Simulation summary

r²SCAN+rVV10 gives SiOI2 (C2) a frequency of the highest optical mode at q = 0 neglecting LO–TO splitting of 1064 1/cm, a position of the strongest Raman peak between 120 and 400 cm⁻¹ of 178 1/cm, a differential Raman cross-section per unit volume of the most intense peak between 120 and 400 cm⁻¹ of 386.9 10⁻⁹ per cm and steradian, a total Raman efficiency S<sub>tot</sub> in the 120–400 cm⁻¹ window without LO lines of 454.7 10⁻⁹ per cm and steradian and a fraction of the full spectrum's integrated Raman intensity due to the strongest line from 120 to 400 cm⁻¹ of 35 %.
r²SCAN+rVV10 predicts that MgGeI4 (P21/m) has a conduction-band effective mass of 0.61 m₀.
r2SCAN gives Li<sub>2</sub>Sb (P-62c) a ρ of 3.78 g cm⁻³, a decomposition energy (negative if stable) of -7 meV per atom, an E<sub>coh</sub> of 2.56 eV/atom and a DOS at E<sub>F</sub> of 0.17 per eV per atom. Experimentally, Li2Sb (P-62c) has a density of 3.79 g/cm³ (Mg2Ga type, directly measured density).
HSE06 predicts that BaAl2O4 (P6322) has a heat of formation of -3.2 eV/atom. Experiment gives BaAl2O4 (P63) a formation enthalpy of -557.88 kcal/mol (298 K).